Calculated properties

- KAlSnPbO6 [R3]: HSE12s computed band gap 1.89 eV
- Y2Pt3PdAl2 [P3m1], -1% uniaxial strain parallel to [0001]: DFT-r2SCAN lattice constant a 4.329 Å, lattice constant c 9.161 Å, density 10.31 g/cm³, mean distance to the nearest neighbour 2.684 Å, shortest distance from Pd to its first shell of neighbours 2.630 Å, longest distance from Pd to its first shell of neighbours 3.062 Å
- Ta2TiGe3C6 [P3m1]: MACE-MPA-0 (machine-learned potential) volume 12.9 Å³ per atom
- Hf2WS5Te [P3m1]: vdW-DF3-opt1 (remark: doubtful) density of states within about 0.2 eV of the Fermi level 0.286 states/eV per atom
- ordered Mg0.8Zn0.2Se0.2Te0.8 [Cm], +2.25% biaxial strain in (001), no Poisson relaxation: SevenNet-l3i5+D3(BJ) (machine-learned potential) energy relative to the unstrained cell 8.401 meV/atom, mean in-plane stress, positive in tension 1.852 GPa
- CaAgGa3 [I-4m2]: DFT-HSE06 (remark: without LO-TO splitting) top optical phonon 234 cm⁻¹
- Sc2HfNiCu2Al3 [Amm2]: PET-OMat-S (machine-learned potential) energy of formation -0.51 eV per atom
- CdSnAs2 [Ama2], +1.5% biaxial strain in (001), no Poisson relaxation: DFT-PBEsol computed band gap 0.00 eV [expt.: unstrained CdSnAs2 (chalcopyrite, I-42d): band gap 0.26 eV (0 K)]
- YCoAlGa [Cmc21]: DFT-PBEsol volume 16.9 Å³ per atom
- Hf5CrN6 [C2/m]: PET-OMat-S (machine-learned potential) (remark: not the ground state) energy of formation -1.56 eV per atom
- CsLiHgTe2 [I-4m2]: DFT-PBEsol (remark: without LO-TO splitting) top optical phonon 274 cm⁻¹
- VCo7 [P-6m2]: DFT-r2SCAN (remark: doubtful) elastic constant C13 117.3 GPa, elastic constant C33 385.1 GPa, elastic constant C44 94.66 GPa, largest spin moment on one atom 1.886 μB, Poisson's ratio (Hill average) 0.307, longitudinal speed of sound in a polycrystal 6.179 km/s
- Nb2Fe3Co [R-3m]: MACE-MPA-0 (machine-learned potential) energy of formation -0.15 eV per atom
- Ge3Si3C4 [Imm2], +1.5% shear strain between [010] and [100]: DFT-PBEsol reflectance at 589 nm 18.99 %, refractive index at 589 nm 2.405, extinction coefficient at 589 nm 0.530, refractive index at 193 nm 2.393, extinction coefficient at 193 nm 2.802
- VPd3 [Pm-3m], +1% biaxial strain in (001), no Poisson relaxation: DFT-r2SCAN largest spin moment on one atom 1.671 μB
- PtCu3Al [Imm2]: DFT-HSE06 energy of formation -0.41 eV per atom
- La2CI2 [P-3m1]: rev-vdW-DF2 volume 31.3 Å³ per atom
- HfNb4C5 [R-3m]: DFT-HSE06 computed band gap 0.00 eV
- As8Te3 [R-3m], -4.5% biaxial strain in (0001), no Poisson relaxation: r2SCAN+D3(BJ) mean distance to the nearest neighbour 2.625 Å, shortest distance from Te to its first shell of neighbours 2.742 Å, longest distance from Te to its first shell of neighbours 2.889 Å
- Sc2Au2Zn3 [C2/m], +2.4% biaxial strain in (100), no Poisson relaxation: GAM density of states within about 0.2 eV of the Fermi level 0.564 states/eV per atom
- BaGaBO4 [Pnma]: MACE-MPA-0 (machine-learned potential) bulk modulus 98 GPa
- Na2AuGaF6 [C2/m], +1% biaxial strain in (100), no Poisson relaxation: SOGGA11 computed band gap 3.61 eV
- LaMn2GeSi [I4mm], +1.5% isotropic strain within the (001) plane: MS-PBEl net moment 0.86 μB per atom
- LaAu2ZnGe [P4/nmm]: MACE-MPA-0 (machine-learned potential) energy of formation -0.61 eV per atom
- CrPt2Cd [P4/mmm]: BEEF-vdW energy of formation -0.28 eV per atom
- Ni4AgSe8 [F-43m], +0.8% uniaxial strain parallel to [111]: DFT-r2SCAN volume 20.3 Å³ per atom
- Cd2Be2SeTe3 [P3m1]: GLLB-SC computed smallest direct gap 1.679 eV
- FeCo3Ni4 [Immm], +1.6% biaxial strain in (100), no Poisson relaxation: EAM (force field) energy relative to the unstrained cell 6.239 meV/atom, mean in-plane stress, positive in tension 5.312 GPa
- Y3AlN [Pm-3m]: DFT-r2SCAN volume 21.7 Å³ per atom
- C5H6N2O5 [P-1], -1.2% biaxial strain in the (001) plane: HSE06+D3(BJ) computed smallest direct gap 3.709 eV, hole mass (harmonic mean over directions) 2.111 m_e
- Ca5Ir3S12 [P-62m], +1.6% uniaxial strain parallel to [1-100]: DFT-HSE06 computed band gap 0.00 eV
- Co3P2O8 [P-1]: MACE-MPA-0 (machine-learned potential) shear modulus (Hill average) 29.46 GPa, Young's modulus (Hill average) 77.58 GPa, Poisson's ratio (Hill average) 0.317, longitudinal speed of sound in a polycrystal 5.274 km/s, transverse speed of sound in a polycrystal 2.733 km/s, elastic Debye temperature 399.2 K